First-principles data

OFR2 predicts that B2 cobalt monosilicide (+1% uniaxial strain along [111]) has a density of states N(E) averaged over approximately EF ± 0.2 eV of 0.783 states/eV per atom, a ⟨vF⟩ of 2.321 10⁵ m/s, a spin polarization near the Fermi level of -67.20 %, a maximum site-projected spin moment of 0.704 μ_B, an energy relative to the unstrained structure of 0.665 meV atom⁻¹ and a σ (uniaxial, tension positive) of 2.297 GPa.
DFT-PBEsol gives SrCa3Ag4 [P3m1] (on the lattice of SrCa3Cu4) a density of states N(E) averaged over approximately EF ± 0.2 eV of 0.634 states/eV per atom, a single-crystal elastic constant C11 of 40.76 GPa, a single-crystal elastic constant C12 of 45.74 GPa, a single-crystal elastic constant C13 of 48.83 GPa, a single-crystal elastic constant C33 of 39.83 GPa and a single-crystal elastic constant C44 of 13.96 GPa.
sX-LDA predicts that MgTaCu4 [F-43m, #216] (+1.5% biaxial strain in the (001) plane) has a density of states N(E) averaged over approximately EF ± 0.2 eV of 0.547 states/eV per atom.
OFR2 gives MoOs3 [Pmmn] (+0.75% biaxial strain in the (100) plane) a density of states N(E) averaged over approximately EF ± 0.2 eV of 0.786 states/eV per atom.